PET-OMAD-S (machine-learned potential) run on cubic Laves phase Au₂Na, neutral Au vacancy defect, Na-rich environment, 24 atoms per supercell finished: defect formation energy = 0.54 eV
rev-vdW-DF2 run on BN [P-6m2], sheet, 3 layers finished: energy of cleavage = 0.38 J m⁻²
MEAM (force field) run on Mn2Fe2Co [C2/m] finished: average volume per atom = 11.8 A^3/atom
PBE run on (100)-oriented B19 MoPt surface, thickness t = 11.3 Å finished: average nearest-neighbor distance ⟨dNN⟩ = 2.700 Å, film thickness measured between the outermost atomic centers = 8.953 Å, shortest interatomic distance = 2.657 Å
PET-OMat-S (machine-learned potential) run on Mg₄AsCl₅ [P31m, trigonal], S incorporated on the Cl sublattice (site 2 of 2), 1/15 substitution finished: energy of substitution = 1.44 eV
WC run on CGeSi₁₄ [P4̄2m, tetragonal], As incorporated on the Si sublattice (site 4 of 5), 1/28 substitution (remark: doubtful: it includes the strain energy of another functional's geometry) finished: energy of substitution = 0.48 eV
r²SCAN run on Ti2HfCN2 [P3m1], neutral C vacancy, 24-atom cell finished: mean outward relaxation of the nearest neighbours around the defect = 0.065 Å, maximum host-atom displacement = 0.094 Å
LDA+SOC run on In₂AlAsSb₂ [P3m1, trigonal], Si incorporated on the In sublattice (next to 4 Sb), Si doping level: 25% (remark: doubtful) finished: density of states N(E) averaged over approximately EF ± 0.4 eV = 0.190 states/eV per atom
r²SCAN run on GeSi₄C₄Sn [Cm, monoclinic], In incorporated on the Si sublattice (site 1 of 4), 1/12 substitution finished: lattice parameter a = 11.24 Å, b lattice parameter = 3.278 Å, lattice parameter c = 8.362 Å, mean dopant–neighbour distance over the 3 closest atoms = 2.195 Å, change in average atomic volume = 3.112 %
PBEsol run on KNa5Au2O2 [I4/mmm] finished: formation enthalpy = -0.75 eV per atom
PBEsol run on Ge₃C [P6₃mc, hexagonal], neutral Ge vacancy defect (next to 1 C), C-rich environment, 32 atoms per supercell finished: defect formation energy = 0.85 eV
PBEsol run on InGaAl2Sb4 [R3m] finished: lattice parameter a = 4.414 Å, lattice parameter c = 43.26 Å, volumetric mass density = 4.952 g/cm3, average nearest-neighbor distance ⟨dNN⟩ = 2.678 Å, shortest interatomic distance = 2.655 Å